{"compound": "N on Si's site with added H near the interface of nitrided SiO2 on 4H-SiC(11-20)", "system": "d = 2.3 Å into 4H-SiC from interface 1", "method": "TASK", "remark": "one site in one model; a metastable level in HSE06; the same calculation in HSE06 missed its lab check", "defect level (-1/-2) above EV of 4H-SiC [eV]": 2.55}